First-principles data

Within DFT-HSE06, v_{O}[0] (2-fold site) in rubidium difluoroiodate (Pca21) (24-atom cell, μi = μi(pure element)) is found to have a formation enthalpy of 1.30 eV.
Within DSH, O_{i}[0] in Sr2ScNbO6 (C2/m) (30-atom supercell) is found to have a theoretical largest energy gap near the Fermi level of 5.759 eV and a theoretical ε(lowest unoccupied) − ε(highest occupied) of 5.759 eV.
Gd substituting for Nb in cubic perovskite BaNbO3 (Pm-3m) (1 in 7) was studied in DFT-PBEsol (remark: doubtful), where its energy of substitution equals -1.38 eV.
A (010) film of OsTe2 (about 13 Å thick, with Se for the outermost Te) was studied in DFT-r2SCAN, where its E_vac − E_CBM equals 4.69 eV.
A neutral Zn-on-Rh antisite (next to 2 Ir, 8 Rh and 2 Zn) in IrRh6Zn (P4/mmm) (32-atom cell) was studied in DFT (LDA), where its D(E) averaged from about 0.4 eV below to about 0.4 eV above EF equals 1.111 states/eV per atom.
Ta_{Hf} (4-fold site) in Hf2Ti6C5 (Cm) (1-in-4 replacement) was studied in optB88-vdW, where its D(E) averaged from about 0.4 eV below to about 0.4 eV above EF equals 0.485 states/eV per atom.
C_{i}[0] in Au2Cu3Zn3 (Pmmm) (32-atom cell, μi = μi(pure element)) was studied in N12 (remark: doubtful: it includes the strain energy of another functional's geometry), where its formation enthalpy equals 2.90 eV.
The (100) surface plane of LaRhAgGa2 (P4/nmm) (thickness t = 8.6 Å) was studied in DFT-HSE06 (remark: doubtful: it includes the strain energy of another functional's geometry), where its surface energy σ equals 1.15 J m-2.